formula & space group & functional & result \\
\hline
Mg2Al2C2S & R-3m & diffusion Monte Carlo on cohesion (with LDA's fixed nodes) & DMC atomization energy per atom 4.63 eV per atom \\
BeMoO4 (beryllium molybdate) & I-4 & AFQMC on cohesion (with the RPA's size correction) & AFQMC cohesive energy 5.74 eV per atom; relative correlation contribution to the cohesive energy 46 % \\